First-principles data

TM predicts that Pd substituting for Si (site 1 of 2) in keatite (SiO2) (P43212) (1 in 12) has a total spin moment per cell of 2 μ_B and a highest spin magnetic moment among all atomic sites of 0.826 μ_B. DFT (PBEsol) predicts that a hafnium-for-nickel substitution (Hf(Ni)) in awaruite (Ni3Fe) (substituted fraction x = 1/24) (remark: doubtful) has a total spin moment per cell of 35.59 μ_B. DFT (PBEsol) gives neutral antisite chromium on the lithium sublattice (Cr(Li)) in LiCrS2 (C2/m, monoclinic) (32-atom supercell) a total spin moment per cell of 4.956 μ_B and a highest spin magnetic moment among all atomic sites of 3.352 μ_B. r²SCAN-L predicts that a neutral La vacancy in SrLaCoH6 (F-43m) (36-atom cell) (remark: doubtful) has a total spin moment per cell of 4.867 μ_B. r2SCAN meta-GGA predicts that a neutral palladium vacancy (V(Pd)) in KNaPdS2 (Cmc2_1, orthorhombic) (50-atom supercell) (remark: doubtful) has a total spin moment per cell of 2 μ_B. r2SCAN meta-GGA predicts that S substituting for O in LiFeC2O6 (R-3) (1 in 24) (remark: not the ground state) has a total spin moment per cell of 20 μ_B and a highest spin magnetic moment among all atomic sites of 4.095 μ_B. DFT (PBEsol) gives a nitrogen-for-oxygen substitution (N(O)) (next to 1 Ge) in U2SiGeO8 (I-4, tetragonal) (N doping level: 12.5%) a total spin moment per cell of 3 μ_B and a highest spin magnetic moment among all atomic sites of 1.277 μ_B. r2SCAN meta-GGA predicts that a neutral calcium vacancy (V(Ca)) (site 2 of 2) in Ca4Sn3GeN8 (R-3m, rhombohedral) (32-atom supercell) has a total spin moment per cell of 2 μ_B and a highest spin magnetic moment among all atomic sites of 0.226 μ_B. r²SCAN+rVV10 predicts that an aluminum-for-zinc substitution (Al(Zn)) in MgZnS2 (Pmn2_1, orthorhombic) (substituted fraction x = 1/16) (remark: doubtful) has a total spin moment per cell of 0.250 μ_B and a highest spin magnetic moment among all atomic sites of 0.021 μ_B. PBEsol+D3 predicts that a tellurium-for-bromine substitution (Te(Br)) in Rb2CdCl2Br2 (I4/mmm, tetragonal) (substituted fraction x = 1/10) has a total spin moment per cell of 1 μ_B and a highest spin magnetic moment among all atomic sites of 0.819 μ_B. r2SCAN meta-GGA gives Pb substituting for Ga (2-fold site) in FeGa3 (P42/mnm) (4.17% Pb) (remark: doubtful) a total spin moment per cell of 1 μ_B and a highest spin magnetic moment among all atomic sites of 0.782 μ_B. HISS predicts that In substituting for Fe in edgarite (Nb3FeS6) (P6322) (1 in 4) has a total spin moment per cell of 2.678 μ_B and a highest spin magnetic moment among all atomic sites of 1.820 μ_B.